First-principles data

| Compound | Symmetry | Theory | Result |
|---|---|---|---|
| Ir$_2$Si$_3$ | P2$_1$/m | r2SCAN meta-GGA | magnetic moment 0.00 μB/atom |
| FeNb4Te4 | Ibam | r2SCAN+rVV10 | volume 26.1 A^3/atom |
| ZrRh$_2$S$_5$ | P$\bar{1}$ | r2SCAN+rVV10 | magnetic moment 0.00 μB/atom |
| Pd$_5$CoGe$_3$ (011) | Amm2 | r2SCAN meta-GGA | surface energy σ 1.38 J/m^2 |
| Ir$_2$PdBiO$_6$ | Cmmm | r2SCAN meta-GGA | volume 12.1 A^3/atom |
| Ti2MnNiGe2 | Pmn21, no. 31 | r2SCAN+rVV10 | incompressibility 149 GPa |
| WRuO$_5$ | P2$_1$/c | r2SCAN+rVV10 | theoretical minimum direct band gap 0.27 eV |
| TiHfLa$_3$LiO$_9$ | P1 | r2SCAN meta-GGA | incompressibility 115 GPa |